Calculated properties

Crystal	Space group	Case	Functional	Result
Ag$_2$GeTe$_2$Se	Cmc2$_1$	interstitial C	r²SCAN+rVV10, against HSE06's band edges	defect's acceptor level, above the valence-band top 0.37 eV; defect's deepest level, from the nearer band edge 0.22 eV
wurtzite-derived Mg2SbN3	Cmc21	(100) surface	r²SCAN+rVV10	surface energy 1.56 J/m2
NbTeSe	R3m	-	r²SCAN+rVV10	barrier to sliding 2.52 meV/Å²; barrier to sliding, at the harder gap if there are two 2.52 meV/Å²
In31SiN32	Pm-3m	-	r²SCANh	density 8.44 g/cm³; energy above competing phases 221 meV/atom
Tb$_4$CuS$_3$	R-3m	(01-15)-oriented surface	r2SCAN meta-GGA	work function 2.72 eV
YIn3N4	Cm	-	r²SCAN+rVV10	formation energy -0.53 eV/atom
Sr$_4$Ta$_3$O$_{10}$	I4/mmm	-	r2SCAN meta-GGA	formation energy -3.10 eV/atom
orthorhombic LaFeO$_3$	-	(100)-oriented surface	the study of adsorption in HSE06+D4 (starting from r²SCAN's structures)	adsorption energy of OH by HSE06+D4 0.50 eV